Simulation summary

r2SCAN predicts that FeNiB₂ (Pmn2₁) (remark: doubtful) has a density of states N(E) averaged over approximately EF ± 0.2 eV of 0.229 states/eV per atom.
PBEsol gives Zr4Al2CN (P-3m1) a volume of 17 Å³ per atom.
PBEsol predicts that CSi₃O₈ (Fmm2) has a volume of 16 Å³ per atom.
LDA gives IrCuAl4 (P4/mmm) a density of states N(E) averaged over approximately EF ± 0.2 eV of 0.405 states/eV per atom.
PBE gives SnGe₄Si (Imm2) ((001)-plane biaxial strain: -2%) (remark: doubtful) an energy difference ΔE with respect to the unstrained lattice of 6.828 meV/atom.
GFN1-xTB (tight binding) predicts that In₂GaAlP₄ (P3m1) (ordered P3m1 structure with 10% unlike-atom pairs) has an energy relative to the P3m1 ordering with 20% unlike pairs of -4.129 meV/atom.
HSE06+D4 predicts that Ca2Cl3Br (P-6m2) has a computed Eg of 5.2 eV.
PET-OMat-S (machine-learned potential) predicts that WRu (P4/mmm) has a volume of 15 Å³ per atom.
PBE0@PBE predicts that strontium lanthanum gallate (I4mm) has a computed Eg of 6.0 eV.
PBEsol predicts that rhombohedral barium titanate (-0.8% axial strain in the [0001] direction) (remark: doubtful) has a harmonic mean of the directional hole effective masses of 1.299 m_0.
PET-MAD-S 1.6 (machine-learned potential) gives Ag₂CuSn (P-6m2) (12 GPa) a volume of 16 Å³ per atom.
rigid-ion Morse (force field) predicts that Mg4GeSiO8 (P3m1) (+1.6% uniaxial strain along [0001]) has a volume of 11 Å³ per atom.